DFT results

According to DFT (r2SCAN), SnGeMo$_{2}$O$_{8}$ (space group Imm2) (remark: not the ground state) has a mean bond length at the Ge site for 6-fold coordination of 1.921 Å.

According to DFT (r2SCAN), Ir$_{2}$SiGe$_{3}$ (space group Pm) has a mean bond length at the Ge site for 6-fold coordination of 2.637 Å and a mean bond length at the Si site for 6-fold coordination of 2.575 Å.

According to DFT (r2SCAN), Ta$_{4}$GeP$_{3}$ (space group C2) has a mean bond length at the Ge site for 6-fold coordination of 2.580 Å and a mean bond length at the P site for 6-fold coordination of 2.549 Å.

According to DFT (r2SCAN), Pb$_{3}$GeSn$_{2}$S$_{2}$Se$_{4}$ (space group Amm2) has a mean bond length at the Ge site for 6-fold coordination of 2.961 Å.

According to DFT (r2SCAN), Mg$_{2}$SnGe$_{2}$O$_{8}$ (space group C2/m) has a mean bond length at the Ge site for 6-fold coordination of 1.916 Å and a mean bond length at the Sn site for 6-fold coordination of 2.051 Å.

According to DFT (r2SCAN), Sr$_{2}$Ge$_{4}$Sb$_{3}$As (space group Cm) has a mean bond length at the Ge site for 6-fold coordination of 2.946 Å.